Crystal; Space group; Functional; Formation enthalpy [eV per atom]
Li3AlP2; No. 64; r2SCAN meta-GGA; -0.86
AcW4Mo2N9; Cm; r2SCAN meta-GGA; -0.70
Nd2Zn2I; P63/mmc; r2SCAN+rVV10; -0.74
NiPd3Si4; No. 11; r2SCAN meta-GGA; -0.48
Au8RuV7O32; No. 35; r2SCAN+U+rVV10; -1.24
KSn2Sb2; No. 166; r2SCAN+rVV10; -0.26
Au2Ti8N9; No. 164; r2SCAN meta-GGA; -1.59
Zr2TeI2; No. 166; optB86b-vdW; -0.81
KSnP; No. 186; r2SCAN meta-GGA; -0.44
La7GaN4; No. 123; r2SCAN meta-GGA; -1.13
Ti6BAs2; No. 189; r2SCAN meta-GGA; -0.88
Th5Pt2In4; No. 55; r2SCAN meta-GGA; -0.75
Al17Si2P17; R3m; r2SCAN meta-GGA; -0.66
CoNi15Cu4; No. 67; r2SCAN meta-GGA; 0.03
Ga3PSe2; No. 160; vdW-DF-cx; -0.48
TlIn5GaO9F3; No. 1; r2SCAN+rVV10; -1.99
Cu3HgSe4; P-43m; r2SCAN meta-GGA; -0.18
ScTi8N11; No. 2; r2SCAN meta-GGA; -1.74
Si2Sb2H7; No. 2; r2SCAN meta-GGA; 0.06
LiSiSe2; No. 2; r2SCANh; -0.89
Gd8Si4O19; P1; r2SCAN meta-GGA; -3.49
Ta2Pd3Te5; No. 62; r2SCAN+rVV10; -0.45
CdGeAs2N4; No. 4; r2SCAN+rVV10; 0.11
BaTi15C12O6; C2/m; r2SCAN meta-GGA; -1.52